Calculated properties

AuRhGeSe4 [Imma] was studied in MACE-MPA-0 (machine-learned potential), where its shear modulus (Hill average) equals 19.07 GPa, its Young's modulus (Hill average) equals 52.58 GPa, its highest zone-centre vibration of the computed cell equals 209.8 cm⁻¹, its Poisson's ratio (Hill average) equals 0.378, its longitudinal speed of sound in a polycrystal equals 3.645 km/s and its transverse speed of sound in a polycrystal equals 1.612 km/s.
Within SevenNet-l3i5 (machine-learned potential), LaThPt4Si4 [Cmmm] is found to have a shear modulus (Hill average) of 38.92 GPa, a Young's modulus (Hill average) of 107.1 GPa, a highest zone-centre vibration of the computed cell of 377.0 cm⁻¹, an energy of mixing from ThPt2Si2 and LaPt2Si2 in the I4/mmm structure of 0.908 meV/atom, a Poisson's ratio (Hill average) of 0.376 and a longitudinal speed of sound in a polycrystal of 4.138 km/s.
BeAg2SnSe4 [I-42m] was studied in PET-OMAD-S (machine-learned potential), where its shear modulus (Hill average) equals 17.45 GPa, its Young's modulus (Hill average) equals 47.52 GPa, its elastic constant C11 equals 66.27 GPa, its elastic constant C12 equals 49.57 GPa, its elastic constant C13 equals 51.06 GPa and its elastic constant C33 equals 83.35 GPa.
BaBe2ZnB2O6F2 [P-3] was studied in SevenNet-0 (machine-learned potential), where its shear modulus (Hill average) equals 48.46 GPa, its Young's modulus (Hill average) equals 123.0 GPa, its elastic constant C11 equals 266.4 GPa, its elastic constant C12 equals 92.86 GPa, its elastic constant C13 equals 39.32 GPa and its elastic constant C33 equals 80.57 GPa.
CoPt4 [I4/m] was studied in PET-OMat-S (machine-learned potential), where its shear modulus (Hill average) equals 70.11 GPa, its Young's modulus (Hill average) equals 189.9 GPa, its elastic constant C11 equals 298.4 GPa, its elastic constant C12 equals 168.2 GPa, its elastic constant C13 equals 186.0 GPa and its elastic constant C33 equals 278.0 GPa.
Within PET-OMat-S (machine-learned potential), Sr3Pd7Al2 [R-3m] is found to have a shear modulus (Hill average) of 32.04 GPa, a Young's modulus (Hill average) of 84.66 GPa, an elastic constant C11 of 121.8 GPa, an elastic constant C12 of 54.25 GPa, an elastic constant C13 of 55.99 GPa and an elastic constant C33 of 135.3 GPa.
Within PET-OMat-S (machine-learned potential), LaFeSi3 [I4mm] is found to have a shear modulus (Hill average) of 63.32 GPa, a Young's modulus (Hill average) of 159.3 GPa, an elastic constant C11 of 189.9 GPa, an elastic constant C12 of 63.04 GPa, an elastic constant C13 of 68.51 GPa and an elastic constant C33 of 208.0 GPa.
Within MACE-MPA-0 (machine-learned potential), Mg8LaAg4 [I4/mmm] is found to have a shear modulus (Hill average) of 22.37 GPa, a Young's modulus (Hill average) of 57.85 GPa, an elastic constant C11 of 86.22 GPa, an elastic constant C12 of 22.15 GPa, an elastic constant C13 of 27.90 GPa and an elastic constant C33 of 92.17 GPa.
PtPd5Ag4 [P4/mmm] was studied in EAM (force field), where its shear modulus (Hill average) equals 43.90 GPa, its Young's modulus (Hill average) equals 120.1 GPa, its elastic constant C11 equals 240.6 GPa, its elastic constant C12 equals 99.24 GPa, its elastic constant C13 equals 130.8 GPa and its elastic constant C33 equals 173.4 GPa.
Mg3PdGa [Pmmn] was studied in PET-MAD-S 1.6 (machine-learned potential), where its shear modulus (Hill average) equals 28.48 GPa, its Young's modulus (Hill average) equals 74.27 GPa, its Poisson's ratio (Hill average) equals 0.304, its longitudinal speed of sound in a polycrystal equals 4.786 km/s, its transverse speed of sound in a polycrystal equals 2.540 km/s and its elastic Debye temperature equals 318.2 K.
Within PET-OMat-S (machine-learned potential), Ta3V3FeIr [R3] is found to have a shear modulus (Hill average) of 92.36 GPa, a Young's modulus (Hill average) of 242.8 GPa, a highest zone-centre vibration of the computed cell of 339.3 cm⁻¹, an energy of mixing from V6FeIr and Ta6FeIr in the Pm-3 structure of 32.75 meV/atom, a Poisson's ratio (Hill average) of 0.315 and a longitudinal speed of sound in a polycrystal of 5.121 km/s.
TaV2Rh3Ni6 [C2/m] was studied in PET-OMat-S (machine-learned potential), where its shear modulus (Hill average) equals 107.0 GPa, its Young's modulus (Hill average) equals 276.2 GPa, its highest zone-centre vibration of the computed cell equals 258.7 cm⁻¹, its energy of mixing from VRhNi2 and TaRhNi2 in the P4/mmm structure equals 9.206 meV/atom, its Poisson's ratio (Hill average) equals 0.290 and its longitudinal speed of sound in a polycrystal equals 5.881 km/s.
Within MACE-MPA-0 (machine-learned potential), Fe6Ga [R-3m] is found to have a shear modulus (Hill average) of 76.67 GPa, a Young's modulus (Hill average) of 201.2 GPa, an elastic constant C11 of 313.5 GPa, an elastic constant C12 of 132.1 GPa, an elastic constant C13 of 98.87 GPa and an elastic constant C33 of 322.0 GPa.
ordered MgSn0.25Ge0.75N2 [P1] was studied in PET-OMAD-S (machine-learned potential), where its shear modulus (Hill average) equals 76.61 GPa, its Young's modulus (Hill average) equals 195.1 GPa, its highest zone-centre vibration of the computed cell equals 735.7 cm⁻¹, its energy of mixing from MgGeN2 and MgSnN2 in the Pna21 structure equals 9.334 meV/atom, its Poisson's ratio (Hill average) equals 0.273 and its longitudinal speed of sound in a polycrystal equals 7.304 km/s.
Within hybrid DFT (HSE06), FrK2Au3Bi2 [R-3m] is found to have a shear modulus (Hill average) of 8.78 GPa, a Young's modulus (Hill average) of 22.50 GPa, an elastic constant C11 of 25.92 GPa, an elastic constant C12 of 10.67 GPa, an elastic constant C13 of 12.99 GPa and an elastic constant C33 of 29.82 GPa.
chalcopyrite AgAlS2 [I-42d] was studied in SevenNet-l3i5+D3(BJ) (machine-learned potential), where its shear modulus (Hill average) equals 13.80 GPa, its Young's modulus (Hill average) equals 38.91 GPa, its elastic constant C11 equals 92.26 GPa, its elastic constant C12 equals 67.37 GPa, its elastic constant C13 equals 63.40 GPa and its elastic constant C33 equals 79.27 GPa.